{"compound": "Ca6HfSe5S3", "space_group": "Fmm2", "method": "HSE06", "remark": "doubtful: it includes the strain energy of another functional's geometry", "enthalpy of mixing ΔH_mix from the Fm-3m end members Ca6HfS8 and Ca6HfSe8 [meV atom⁻¹]": 9.430}
{"compound": "TaTiPd2Cu2Al2", "space_group": "P-4m2", "method": "PBEsol", "bulk elastic modulus [GPa]": 174}
{"compound": "ordered Sc0.25In0.375Ga0.375N", "space_group": "P3m1, no. 156", "method": "PBEsol", "directionally averaged hole effective mass (harmonic mean) [m₀]": 0.404, "Hill shear modulus [GPa]": 60.94, "Young's modulus (Voigt–Reuss–Hill average) [GPa]": 161.3, "c11 [GPa]": 239.8, "c12 [GPa]": 109.8}
{"compound": "InAlO3", "space_group": "R-3", "system": "on the lattice of GaAlO3", "method": "r2SCAN", "mean nearest-neighbour distance [Å]": 1.841, "average nearest-neighbor distance at the 6-coordinate In site [Å]": 2.097}
{"compound": "double perovskite TaAlSr2O6", "space_group": "Fm-3m, no. 225", "system": "+2% (110) biaxial strain", "method": "PET-OMat-S+D3(BJ) (machine-learned potential)", "strain energy per atom [meV atom⁻¹]": 10.42, "average in-plane stress (tensile positive) [GPa]": 6.755}
{"compound": "Mg2Si", "space_group": "Fm-3m, no. 225", "system": "uniaxial [001] strain of -1.2%", "method": "HSE06", "ρ [g/cm³]": 2.026, "mean nearest-neighbour distance [Å]": 2.733, "min. Si–1NN distance [Å]": 2.733, "maximum first-shell Si–neighbour separation r_max [Å]": 2.733, "average transverse strain [%]": 0.198, "experiment": "unstrained Mg2Si (Fm-3m): density = 1.94 g/cm³ (300 K)"}
{"compound": "BiSbAlS4Br", "space_group": "Cm, no. 8", "system": "biaxially strained by -2.4% in the (001) plane, cell otherwise fixed", "method": "rVV10", "strain energy per atom [meV atom⁻¹]": 10.33, "average in-plane stress (tensile positive) [GPa]": -3.030}
{"compound": "AgSeO3", "space_group": "P21/m, no. 11", "system": "biaxially strained by +4.5% in the (001) plane, cell otherwise fixed", "method": "r2SCAN+D4", "strain energy per atom [meV atom⁻¹]": 24.43, "average in-plane stress (tensile positive) [GPa]": 6.175}